{"formula": "bilayer of GaSe-type GaInSe2 (Se-Ga-In-Se from the bottom) in AbbA AbbA stacking", "case": "site letters run upward through the stack, cations lowercase and anions uppercase", "xc": "LDA", "remark": "not checked against measurements", "E − E(AbbA BccB) [meV per unit cell]": 70.96, "d_int (distance between the layers' facing atomic planes) [angstrom]": 3.742, "electrostatic potential of the top vacuum region relative to the bottom one [mV]": -406.7}
{"formula": "a-GeS2", "case": "reaction Ge-S + HBr → Ge-Br + H-S of one molecule with one Ge-S bond, representative scissile bond of 2.22 Å, attacked Ge center 4-fold coordinated by S, departing S 2-fold by Ge with a bond angle of 106°", "xc": "PBE0-D3(BJ) on r2SCAN+rVV10 geometries", "remark": "a learned potential made the glass; the highest of 2 saddles", "calculated transition-state band gap at Γ [eV]": 3.01}
{"formula": "O vacancy close to the o-Hf0.5Zr0.5O2(100)/a-Al2O3 heterointerface", "case": "interface 1, depth 4.2 Å into a-Al2O3, 3 aluminum neighbors", "xc": "HISS", "remark": "one site in one model; a metastable level in HSE06; the same calculation in HSE06 missed its lab check", "thermodynamic transition level (+1/0) with respect to the valence band maximum of orthorhombic Hf0.5Zr0.5O2 [eV]": 4.31}
{"formula": "w-AlN", "case": "Be-on-Al substitution neighboring an Al vacancy defect, charge -1, spin 3/2, about Cs symmetry, nucleus: Al with 4 N at 1.87 to 1.91 Å, 3.67 Å from the atom with the most spin, mean of 2 alike", "xc": "PBEsol on HSE06 geometries", "remark": "a state with opposed spins is lower; the ground state is unsure; the isotropic part lacks core polarization", "²⁷Al isotropic hyperfine coupling constant [MHz]": -7.49, "²⁷Al anisotropic hyperfine constant b (A∥ = a + 2b) [MHz]": 0.32}
{"formula": "h-BN", "sg": "#194", "case": "N-on-B antisite neighboring a Si-on-B substitution, at the experimental lattice parameters, charge state +1", "xc": "r2SCAN", "remark": "such values missed their lab check", "initial-state N 1s core-level binding energy shift relative to the pristine crystal for an atom 2.8 Å from the defect center [eV]": 2.73}
{"formula": "4H-SiC", "case": "As-on-Si substitution neighboring a F-on-C substitution, 4H polytype, charge +1, spin 1/2, on the hexagonal site of Si and the quasi-cubic site of C, about C1 symmetry, nucleus: Si with 4 C at 1.88 to 1.89 Å, 2.94 Å from the atom with the most spin", "xc": "r2SCAN on HSE06 geometries", "spin density integrated over the atom's Voronoi cell [electrons]": 0.026}
{"formula": "oxidation of the Ge–Si bond in the SiGe cluster model GeH2(SiH3)-SiH3 by H2O2 in aqueous solution", "case": "stepwise oxidative pathway, 1 M etchant, 2 added explicit waters", "xc": "ωB97M-V/C-PCM//B3LYP-D4", "remark": "this method missed its lab check; the change with temperature is unreliable; ωB97M-V's barriers for Ge and SiGe are far above those from measured etch rates", "log10 of the reaction rate per bond in 1/s from the Eyring equation at 80 °C with 1 M etchant": -10.5}
{"formula": "a single Ge adatom on bare α-quartz SiO2(0001), closed by siloxane bridges", "xc": "transition-state theory on HSE06//r2SCAN+rVV10 with r2SCAN+rVV10's prefactor", "remark": "the same calculation in r2SCAN+rVV10 missed its lab check on barriers; the prefactor is assumed, and may be tenfold off; only a scale, as the barrier is under 3 kT", "per-path rate constant for hopping in the direction with the second-lowest barrier at 250 °C [s⁻¹]": 1.9e+11, "per-path rate constant for hopping in the direction with the second-lowest barrier at 400 °C [s⁻¹]": 3.4e+11}
{"formula": "amorphous indium zinc oxide with an atomic In:Zn ratio of 5:1", "case": "O atom (bonded to 2 In and 2 Zn; 3.44 Å from the defect) at an O vacancy holding one H (charge +1; as H on metal; the missing O was bonded to 2 In and 2 Zn; nearest metals Zn at 1.9 Å, In at 2.2 Å, In at 2.3 Å, Zn at 2.7 Å and In at 3.8 Å)", "xc": "r2SCAN", "remark": "such values missed their lab check; a learned potential made the glass", "¹⁷O quadrupole coupling C_Q (eQV_zz/h) [MHz]": 2.64, "asymmetry parameter η of the electric field gradient tensor": 0.86}
{"formula": "anatase TiO2", "case": "Al-on-Ti substitution neighboring a N-on-O substitution, charge +4, C1 symmetry, atom: the defect's N, with 2 O and 1 Ti as neighbours", "xc": "r2SCAN", "remark": "the structure may be metastable in r2SCAN", "highest single-atom vibrational wavenumber with all other atoms frozen [cm⁻¹]": 1049, "ν̃_E (intermediate-stiffness axis, all other atoms fixed) [cm⁻¹]": 1000, "lowest vibrational wavenumber from the single-atom partial Hessian (all other atoms frozen) [cm⁻¹]": 305}
{"formula": "amorphous In-Ga oxide (In:Ga = 1:5)", "case": "O atom (bonded to 3 Ga; 3.83 Å from the defect) at interstitial H (charge -1; as a hydroxyl; nearest metals Ga at 2.6 Å, In at 2.7 Å, Ga at 2.8 Å, Ga at 3.1 Å and Ga at 3.2 Å)", "xc": "r2SCAN", "remark": "not checked against measurements; a learned potential made the glass; metals trap two of the electrons, and in HSE06 such forms are almost never as stable as charge +1; includes a lasting rearrangement of the glass; without the cell's charged background, about 0.2 eV higher per unit of positive charge; with the core hole its sign may differ", "O 1s BE shift (initial state only) vs. mean O BE of the defect-free film [eV]": 0.47, "initial-state chemical shift of the O 1s XPS binding energy from the same atom's defect-free value [eV]": -0.11}
{"formula": "hydrogenated a-Si containing 10 atomic percent hydrogen (represented by H12Si108)", "case": "reaction Si-H + NH3 → Si-NH2 + H2 of one molecule with one Si-H bond, at one 1.5 Å bond picked for a low transition state, with the attacked Si bonded to H at 1.50, Si at 2.35, Si at 2.36 and Si at 2.38 Å, and the leaving H to 1 Si, in the product", "xc": "r2SCAN+rVV10", "remark": "a learned potential made the glass", "Si···N separation of the attacked centre and the guest molecule's N [angstrom]": 1.73}
{"formula": "hexagonal VN", "sg": "#187", "case": "F bound to the N vacancy, F neighboring 6 V and 8 N, vacancy creation included, reference states: F2(g) for added F, elemental nitrogen for removed N", "xc": "r2SCAN", "remark": "not checked against measurements", "dissolution energy neglecting zero-point vibrations [eV]": 0.15, "E_sol (with ZPE) [eV]": 0.19}
{"formula": "BH2 adsorbed on Cl-precovered Ru(0001) with 6.9 Cl atoms per nm²", "case": "slab cell with a surface area of 1.02 nm²", "xc": "r2SCAN+rVV10//rev-vdW-DF2", "remark": "the same calculation in rev-vdW-DF2 missed its lab check on clean surfaces", "formation energy referenced to gas-phase BH3 and H2 [eV]": -1.77, "ΔE_ads relative to the clean surface (positive = weaker adsorption) [eV]": 0.79}
{"formula": "Si-Si bond cleavage in Si(OH)3-SiH(SiH3)2 (a cluster model of silicon) by OH⁻ in aqueous solution", "case": "1 M etchant, 3 more waters treated explicitly, associative channel", "xc": "PBE0-D3(BJ)/SMD//B3LYP-D4", "remark": "this method missed its lab check", "activation free energy at 25 °C (largest rise from the reactants or any earlier minimum) [kJ mol⁻¹]": 60.5, "log10 of the reaction rate per bond in 1/s from the Eyring equation at 25 °C with 1 M etchant": 2.2}
{"formula": "shorted FeCAP made of (001)-oriented Pca21 Hf0.5Zr0.5O2 and W(110) electrodes", "case": "8 cation planes thick, ordered alloy, bcc W strained to fit the film, abrupt single-domain model, polarization counted from cubic fluorite, with 1/2 O added and 1/2 H added for each outermost cation at its top interface, polarized toward the top interface", "xc": "TASK on r2SCAN+rVV10 geometries", "remark": "not checked against measurements", "normal component of the electric field within the film (negative if directed against the polarisation) [MV/cm]": 1.0}
{"formula": "one additional B atom incorporated in an amorphous Ru50Ta50 matrix", "case": "in one cell, at the most stable site, with nearby atoms Ru 2.08, Ru 2.14, Ru 2.18, Ta 2.31, Ru 2.50, Ta 2.59, Ta 2.61, Ta 2.67 Å away", "xc": "r2SCAN", "remark": "a learned potential made the glass", "QTAIM charge on B [e]": -0.59, "approximate partial molar volume of boron (per atom) [Å3]": 4.9, "max. displacement u_max of the host atoms (reached by Ru) [angstrom]": 0.22}
{"formula": "β-Si3N4", "case": "Re-on-Si substitution, charge +1, spin 1, about Cs symmetry, nucleus: Si with 4 N at 1.73 to 1.76 Å, 3.25 Å from the atom with the most spin, mean of 2 alike", "xc": "r2SCAN on HSE06 geometries", "spin density integrated over the atom's Voronoi cell [electrons]": 0.015}
{"formula": "amorphous phase of In-Ga-Zn-O with 3:2:1 cation stoichiometry", "case": "O atom (neighbours Zn at 1.97 Å (which has 4 O), Ga at 2.03 Å (5 O), In at 2.06 Å (4 O), In at 2.30 Å (6 O); 2.88 Å from the defect) at an O vacancy with one H 2.3 Å away (charge -1; as H on metal; the missing O was bonded to 2 In and 2 Ga; the metals nearest to the vacant site are In at 1.8 Å, Ga at 2.2 Å, In at 2.4 Å, Ga at 2.4 Å and In at 2.8 Å)", "xc": "HSE06 ΔSCF on r2SCAN geometries", "remark": "not checked against measurements; a learned potential made the glass; metals trap two of the electrons, and in HSE06 such forms are almost never as stable as charge +1; without the cell's charged background, about 0.2 eV higher per unit of positive charge", "core-electron binding energy shift ΔCEBE of O 1s from the O mean in the defect-free film [eV]": 0.79}
{"formula": "diamond cubic Si", "case": "substitutional S impurity neighboring a substitutional Te impurity, charge +2, C3v symmetry, atom: the defect's S, with 3 Si as neighbours", "xc": "r2SCAN", "largest principal self-force constant with all other atoms frozen [eV/Å²]": 11.3, "intermediate principal value of the onsite force-constant tensor Φii (all other atoms clamped) [eV/Å²]": 11.1, "smallest eigenvalue of the on-site force-constant matrix with all other atoms held fixed [eV/Å²]": 3.01}
{"formula": "beta-Ga2O3", "sg": "#12", "case": "In-on-Ga substitution neighboring a S-on-O substitution, charge +1, spin 1/2, on the O site with 3 Ga at a mean 1.91 Å and the Ga site with 6 O at a mean 2.00 Å, about C1 symmetry, nucleus: Ga with 4 O at 1.81 to 1.89 Å, 2.88 Å from the atom with the most spin", "xc": "r2SCAN on HSE06 geometries", "remark": "this charge is never the stable one", "e²qQ/h for ⁶⁹Ga [MHz]": 18.7, "spin density integrated over the atom's Voronoi cell [electrons]": -0.004}
{"formula": "bare m-HfO2(-111)", "case": "band of the antisymmetric C-H stretch of CH3 bonded to N (the highest in wavenumber of 3 such; 2 modes per cell) at the reacting site after the step SiMe2(NMe2)2 → SiMe2(NMe2)* + NMe2*, 1.3 nm² per periodic cell", "xc": "r2SCAN+rVV10", "remark": "the product may have lower forms", "mean internuclear distance r of the bonds taking part in the stretch [angstrom]": 1.089, "longitudinal interatomic force constant (Cartesian IFC) of the bond [eV/Å²]": 30.6}
{"formula": "the gas-phase silylation RuOF4 + SiHCl3 → RuO(SiCl3)F3 + HF", "xc": "CCSD(T)//ωB97X-D3(BJ)", "remark": "not checked against measurements; a species has a lower, rearranged form", "ΔrH(298 K) [kJ mol⁻¹]": -99.1}
{"formula": "Ni2Si", "sg": "Pnma", "case": "Cu migration by the interstitial mechanism, axes b < a < c", "xc": "optB86b-vdW on r2SCAN geometries", "remark": "not checked against measurements", "migration barrier Em (∥ [010]) [eV]": 0.39, "activation energy for migration in three dimensions [eV]": 0.55, "highest saddle-point energy along the Cu diffusion path relative to bulk Cu [eV]": 3.92}
{"formula": "HfO2 (polar orthorhombic Pca2₁) doped with Ca on 6.25% of the cation sublattice and charge-balanced by vacancies on 3.12% of O sites", "case": "+2% biaxially strained (111) film, disorder represented by a single Hf30Ca2O62 SQS, concerted polarization flip via Pbcm as the oxygens pass between cations from one side of their plane to the other", "xc": "r2SCAN+rVV10", "transition-state cell volume normalized per cation site [Å3]": 33.69, "calculated Eg (at the transition state) [eV]": 3.91}
{"formula": "hexagonal TaSi2", "sg": "#180", "case": "Bi diffusion by exchange with a vacancy, occupying the Si lattice site, associated with a missing Si atom", "xc": "r2SCAN", "QTAIM (Bader) net atomic charge of Bi at the saddle point [e]": -0.31, "magnetic moment of Bi at the transition state [μ_B]": 0, "saddle-point relaxation volume [Å3]": 13.3, "nearest bismuth-silicon distance at the transition state [angstrom]": 2.68, "nearest bismuth-tantalum distance at the transition state [angstrom]": 2.74}
{"formula": "gas-phase conversion of the N,N'-dimethylacetamidinate complex Rh(Me-amd)(CO)2 to RhH(Me-amd)(PH2)(CO)2 by oxidative addition of PH3", "case": "Me-amd: N,N'-dimethylacetamidinate", "xc": "transition-state theory with Eckart tunneling on ωB97M-V//ωB97X-D3(BJ)", "remark": "this method missed its lab check on rates; may be far slower at low pressure", "base-10 logarithm of the high-pressure-limit probability of reaction per collision at 100 °C": -13.7, "base-10 logarithm of the high-pressure-limit probability of reaction per collision at 200 °C": -11.7, "base-10 logarithm of the high-pressure-limit probability of reaction per collision at 300 °C": -10.4, "base-10 logarithm of the high-pressure-limit probability of reaction per collision at 400 °C": -9.5}
{"formula": "Ta(CH3O)2(NH2) adsorbed on the N termination of epsilon-TaN(10-11)", "xc": "rev-vdW-DF2", "adsorbate Ta–N bond length [angstrom]": 2.17}
{"formula": "amorphous Ga-Zn oxide (Ga:Zn = 1:2)", "case": "O atom (of a hydroxyl; neighbours Zn at 1.99 Å (which has 4 O), Zn at 2.01 Å (4 O), Zn at 2.03 Å (5 O); H at 0.985 Å; 0.99 Å from the defect) at interstitial H (charge +1; as a hydroxyl; nearest metals Zn at 2.4 Å, Zn at 2.4 Å, Zn at 2.4 Å, Ga at 2.6 Å and Zn at 2.8 Å), 1 eV broadening, energy scale calibrated to ZnO's measured peak", "xc": "r2SCAN with a full core hole", "remark": "such values missed their lab check; a learned potential made the glass; includes a lasting rearrangement of the glass", "O K-edge XANES onset energy at σ = 0.25 Mb [eV]": 533.97, "center of mass of the O K-edge XAS spectrum between 528 and 548 eV [eV]": 539.86, "X-ray absorption peak energy Ep (O K edge, 1st of 2 peaks) [eV]": 538.1, "O K-edge NEXAFS peak energy (2nd peak out of 2) [eV]": 542.7}
{"formula": "gaseous NiCl2(tmeda)", "case": "name: dichloro(tetramethylethylenediamine)nickel", "xc": "ωB97M-V//ωB97X-D3(BJ)", "Ni 3d character of the orbital vacated on vertical ionization [%]": 60, "Cl 3p character of the orbital vacated on vertical ionization [%]": 38, "√⟨r²⟩ of the orbital emptied upon vertical ionization [angstrom]": 1.6}
{"formula": "Re2/Cu(100)", "case": "most favorable adsorption geometry found, cluster unreacted with the surface", "xc": "RPBE", "remark": "the same calculation in r2SCAN+rVV10 missed its lab check", "binding energy per atom relative to isolated adatoms (positive = bound) [eV]": 1.35, "adatom detachment energy (one atom, final state an isolated adatom) [eV]": 2.70, "formation energy per atom with respect to bulk metal [eV]": 3.01, "per-atom atomization energy of the supported cluster, to free atoms and the bare surface [eV]": 4.03}
{"formula": "orthorhombic IrSi", "sg": "#62", "case": "unsupported 1.88-nm-thick nanosheet with (001) faces, made, 24 atomic planes, both surfaces ending in Si 0.89 Å above the adjacent Ir plane as cut", "xc": "PBEsol on rescaled r2SCAN geometries", "Fermi-level DOS per atom [states/(eV atom)]": 0.419}